DFT results

melt-quenched amorphous InGaZnO$_{4}$ (quench rate 270 K/ps), O atom (bonded to 4 In; 3.51 Å from the defect) at an O vacancy (charge 0; the missing O was bonded to 3 In and 1 Ga; nearest metals In at 1.5 Å, In at 2.1 Å, In at 2.4 Å, Ga at 2.8 Å and In at 3.7 Å) by LAK on r2SCAN geometries (remark: such values missed their lab check; a learned potential made the glass) -> NQCC C_Q for ¹⁷O -2.12 MHz